Simulation summary

Crystal & System & Method & Remark & Result \\
\hline
Si(CH3)(N(CH3)2)(ads) on W(110) & - & optB88-vdW//rev-vdW-DF2 & the same calculation in rev-vdW-DF2 missed its lab check & ΔE_form (ref. CH4(g), SiH4(g), NH3(g), H2(g)) -0.48 eV \\
SiH2SiH2 on δ-Ni2Si(100) in the b < a < c setting, Ni-terminated, precovered with Si (13.4 nm⁻²) & 1.05 nm² cell & optB88-vdW//rev-vdW-DF2 & the same calculation in rev-vdW-DF2 missed its lab check on clean surfaces; the surface itself rearranges & formation energy ΔEf with respect to gaseous SiH4 and H2 -0.93 eV; adsorption energy penalty vs. the clean surface (positive = weaker binding) 1.31 eV \\
CH2OH adsorbed on Mo(321) precovered with 6.3 Br per nm² & 1.11 nm² cell & optB88-vdW//rev-vdW-DF2 & the same calculation in rev-vdW-DF2 missed its lab check on clean surfaces; the layer rearranges into a higher form than its reference, and a lower one may exist & ΔEf (vs. CH4(g), H2O(g), H2(g)) 1.13 eV; adsorption energy penalty vs. the clean surface (positive = weaker binding) 0.84 eV \\
Mo replacing Al near the interface of amorphous Al2O3 on a single MoS2 layer & 5.0 Å into the amorphous Al2O3 from interface 1, at a site bonded to 4 O, Fermi level at the VBM of monolayer MoS2, against bcc Mo and fcc Al & r2SCAN+rVV10 & one site in one model; includes a wider rearrangement of the stack; not checked against measurements & formation energy of the +2 charge state 1.72 eV \\
CHCHC/D0_23-ZrAl3(110) (Al-terminated) & - & rev-vdW-DF2 & this method missed its lab check & formation energy ΔEf with respect to gaseous CH4 and H2 3.57 eV \\
SiHCl(ads) on (Co,Si)-terminated CoSi(100) (Si precoverage = 13.7 atoms/nm²) & 1.17 nm² cell & RPBE//rev-vdW-DF2 & the same calculation in rev-vdW-DF2 missed its lab check on clean surfaces & ΔEf (vs. SiH4(g), HCl(g), H2(g)) -0.77 eV; adsorption energy penalty vs. the clean surface (positive = weaker binding) 0.29 eV \\
F interstitial in amorphous Ga-Zn-O (Ga:Zn = 2:1) & at a site where it rests at charge -1 as a fluoride ion, with F bonded to Zn at 1.87 Å, Zn at 2.02 Å, Fermi level at the conduction band minimum, against ½F2 & r2SCAN & a learned potential made the glass; not checked against measurements; one site in one model; includes a lasting rearrangement of the glass & energy required to form the defect in charge state -1 -4.28 eV \\
interstitial O in amorphous In-Zn oxide (In:Zn = 2:1) & at a site where it rests at charge 0 as a peroxide ion, with O bonded to Zn at 2.02 Å, In at 2.31 Å, and O bonded to In at 2.12 Å, Zn at 2.15 Å, Zn at 2.16 Å, Fermi level at the conduction band minimum, against ½O2 & r2SCAN & a learned potential made the glass; not checked against measurements, and a related check on crystals missed; one site in one model; includes a lasting rearrangement of the glass & energy required to form the defect in charge state -2 -0.04 eV \\